Formula & System & Theory & Remark & Result \\
\hline
4H-SiC & indium substituting for silicon (InSi), 4H structure, h site of the Si sublattice, defect charge -1, 1 × 10^20 defects per cm³, scattering by free carriers omitted, mean over directions & HSE06 (partly with r2SCAN force constants) + T-matrix and Boltzmann transport & the same calculation in r2SCAN missed its lab check on dopants that give free carriers; from a small supercell, whose images affect the defect strongly & κ$_{lat}$ at room temperature with the defects modeled as pure mass disorder 181 W/m·K \\
w-AlN & molybdenum substituting for aluminum (MoAl), defects of charge +3 at 1×10²⁰ cm⁻³, no scattering by free electrons or holes, mean over crystal directions & r2SCAN + T-matrix and Boltzmann transport & this method missed its lab check on dopants that give free carriers; the defect's scattering is probably a little low & 300 K lattice thermal conductivity with phonon MFPs boundary-limited to 20 nm 24.4 W/m·K; 300 K lattice thermal conductivity with phonon MFPs boundary-limited to 100 nm 44.3 W/m·K; 300 K lattice thermal conductivity with phonon MFPs boundary-limited to 1000 nm 70.4 W/m·K \\